| compound | symmetry | system | experiment | method | remark | IP [eV] |
|---|---|---|---|---|---|---|
| YAgTe₂ (100) | P4̄2₁m | 6.9 Å thin film | - | HSE06@PBE | - | 5.79 |
| BiSc₃SeTe₅ | Cm | two-dimensional crystal, N = 2 layers | - | DFT (LDA) | doubtful | 4.71 |
| epsilon-gallium monotelluride | - | two-dimensional crystal, N = 3 layers | GaTe (C2/m): ionisation energy 4.95 eV | HSE06@PBE | - | 5.03 |
| MgTe | P63mc | (10-10) surface, 7.9 Å film | - | LAK | - | 5.92 |